* ZrNiSi2Te (P4/nmm): a learned potential, on a structure that the potential relaxed and DFT didn't volume by a learned potential, on a structure that it relaxed and DFT didn't 17.63 Å³ per atom, formation energy by a learned potential, on a structure that it relaxed and DFT didn't -0.452 eV per atom, energy above rivals by a learned potential, on a structure that it relaxed and DFT didn't 278 meV per atom
* Ca3ScAlSiS8 (Pc): r²SCAN density 2.36 g/cm³, energy above competing phases 0 meV/atom, cohesive energy 4.88 eV/atom
* NiIrSi4 (I41/amd): r²SCAN volume 14.1 Å³ per atom
* Dy2NiGe6 (Cmce): r²SCAN density 8.06 g/cm³, energy above competing phases -22 meV/atom, states at Fermi level 0.21 per eV per atom
* beta-Bi2Ti4O11(40-3): r²SCAN surface energy 0.78 J/m²
* NaCuSe (Pnma): r²SCAN energy of formation -0.71 eV per atom
* Tb2Ni2O7(211) (Fd-3m), no spin: r²SCAN surface energy 1.57 J/m²
* HoOCl (P4/nmm): r²SCAN+rVV10 shear modulus 44 GPa, Young's modulus 114 GPa
* NiHf31O64 (Cm): r²SCAN net moment 0.00 μB per atom
* BaInI3 (Pnma): r²SCAN energy of formation -1.46 eV per atom
* Pd3Te (I-4): r²SCAN calculated band gap 0.00 eV [expt.: Pd3Te (phase not stated): band gap = 0 eV (a metal, no gap)]
* Th3Ni3Sb4 (I-43d): r²SCANh calculated least direct gap 1.35 eV, calculated band gap with spin-orbit coupling 1.11 eV, density 10.22 g/cm³
* V3Ni9Cu3Ga(001) (P21/m), slab: large: RPBE adsorption energy of H by RPBE -0.09 eV, adsorption energy of S by RPBE -0.66 eV, adsorption energy of H less that of S by RPBE 0.57 eV
* CsY3Te4(0001) (R-3m): r²SCAN+rVV10 surface energy 0.44 J/m²
* Cs2Rb (P42/mnm): r²SCAN energy of formation 0.00 eV per atom
* AgCu2O4 (C2/m): r²SCAN bulk modulus 91 GPa
* Mn4Pd9In3 (I4/mmm): r²SCAN energy of formation -0.52 eV per atom
* BeAl2SiN4 (Pmn21): HSE calculated band gap 6.39 eV
* Nb4CoGa(221) (P4/mcc), no spin: r²SCAN surface energy 2.49 J/m²
* Mg9(CN2)7(OH)2F2 (P-3m1): r²SCAN+rVV10 density 2.46 g/cm³, energy above competing phases 37 meV/atom, cohesive energy 5.34 eV/atom
* Cs4Zr9N12(0001) (P-3): r²SCAN+rVV10 surface energy 0.08 J/m²
* Ti10Cd2PbB16 (P3m1): GGA-PBEsol volume 10.4 Å³ per atom
* KTi3ON3 (P4/nmm): r²SCAN volume 12.7 Å³ per atom
* Mg2SnIrSbO8(100) (C2), slab: large: the study of adsorption in HSE06 (starting from r²SCAN's structures) (remark: at this coverage) adsorption energy of OH by HSE06 1.24 eV
* Ni16CuSn3GePTeSe (Imm2): r²SCAN energy of formation -0.20 eV per atom
* Sb4TeSe5 (Pmn21): r²SCAN+rVV10 density 5.83 g/cm³, energy above competing phases 16 meV/atom, cohesive energy 2.95 eV/atom
* YRh5 (P6/mmm), (11-20) surface: r²SCAN surface energy 2.01 J/m²
* CsCu5AuP2 (P3m1): r²SCAN energy of formation -0.12 eV per atom
* Li16Zn8Al16Se37S2(11-1) (P1): r²SCAN+rVV10 surface energy 0.68 J/m²
* Li2Pt2Ti2O9 (P-1): r²SCAN shear modulus 69 GPa, Young's modulus 179 GPa
* Hf5BN3 (Cm): r²SCAN shear modulus 140 GPa, Young's modulus 344 GPa
* Sr10Sb2Te7 (I-4m2): r²SCAN+rVV10 energy of formation -1.80 eV per atom